DFT results

Within MACE-MPA-0 (machine-learned potential), Ca$_{2}$Si$_{3}$ in No. 71 is found to have a bulk modulus of 63 GPa.
Within HSE06, Na$_{2}$MgTiSe$_{4}$ in No. 82 (at 1 GPa) is found to have a computed minimum vertical band gap of 3.150 eV.
Within TM, MgRh$_{2}$In in No. 225 (remark: doubtful) is found to have a mean Fermi speed of 6.991 10⁵ m/s.
Within r2SCAN, Li$_{6}$NI$_{3}$ in No. 164 is found to have an average electron effective mass of 0.39 m₀.